Ta2WCN2 (No. 1) by DFT (r2SCAN) -> electronic density of states near the Fermi level (within about 0.4 eV) 0.140 states/eV per atom
NbPdSi (No. 189), (10-10) surface plane, 14.8 Å thick film by DFT (LDA) -> workfunction 4.75 eV
MgCoF5 (No. 15), antimony at the magnesium position (Sb_Mg), 1-in-8 replacement by DFT (PBEsol) (remark: not the ground state) -> net spin magnetic moment per cell 31 Bohr magnetons, highest spin moment of any atom 3.021 Bohr magnetons
BeZn3Se4 (No. 160) by DFT (PBEsol) -> cell volume per atom 21.0 Å³/atom
Ti3GaO6 (No. 146) by MACE-MPA-0 (machine-learned potential) -> E_form -2.73 eV/atom
CaLaFeSnO6 (No. 7), chlorine at the oxygen position (Cl_O) (site 6 of 6), 1-in-24 replacement by r2SCAN+rVV10 (remark: not the ground state; doubtful: it includes the strain energy of another functional's geometry) -> substitution energy E_sub 3.03 eV
FeRhNi2 (P4/mmm), neutral Rh-on-Fe antisite, 32-atom cell, from the pure elements by DFT (r2SCAN) -> E_form 0.83 eV
CuBi3O6 (No. 10), (110) surface plane, 6.3 Å thick film by vdW-DF2 -> ionization potential (IP) 5.34 eV
hexagonal zinc sulphide, rhenium at the zinc position (Re_Zn), 1-in-24 replacement by revM06 -> calculated occupied-unoccupied gap 2.719 eV, net spin magnetic moment per cell 1 Bohr magnetons, highest spin moment of any atom 0.719 Bohr magnetons
CsKCdPbO4 (No. 10) by MACE-MPA-0 (machine-learned potential) -> E_form -1.25 eV/atom
wurtzite magnesium telluride (No. 186) by GLLB-SC -> calculated largest eigenvalue gap in the neighborhood of the Fermi level 4.537 eV, calculated occupied-unoccupied gap 4.537 eV [measured: band gap = 3.49 eV (β, wurtzite, direct)]
Mg2Sc2Ir4B (No. 139), (101) surface plane, 4.7 Å thick film by DFT (r2SCAN) -> nearest-neighbor distance averaged over all atoms 2.251 Å, film thickness t from the outermost nuclear positions 3.337 Å, shortest interatomic distance 2.066 Å
Ca2MgPt2, (100)-oriented slab, around 9 angstroms thick, outermost calcium swapped out for barium by DFT (PBEsol) -> nearest-neighbor distance averaged over all atoms 2.723 Å, geometric thickness (center to center of the outermost atoms) 7.631 Å, nearest-neighbor distance between a substituted site and the rest of the film 2.946 Å
LaIrAs2, (11-20)-oriented slab, slab thickness of about 10 Å, indexed in the ordered cell, La atoms nearest the surface replaced with Ce by PBEsol+SOC -> workfunction 3.90 eV
LaBrI2 (No. 63) by MACE-MPA-0+D3(BJ) (machine-learned potential) -> cell volume per atom 36.9 Å³/atom
Ag3CuI4 (No. 121), neutral missing silver atom (v_Ag) (site 2 of 2), 32 atoms per supercell, pure elements as reference by DFT (r2SCAN) -> E_form 0.32 eV